{"formula": "Zr segregated at the Σ9 (114)[11̄0] symmetric tilt grain boundary in fcc Cu", "case": "solute swapped for a Cu atom 3.6 Å from the plane of the boundary, one per 1.08 nm² of boundary area", "xc": "r2SCAN", "remark": "this method missed its lab check", "impurity segregation energy with respect to the substitutional position in bulk Cu (negative = attractive) [eV]": -0.28}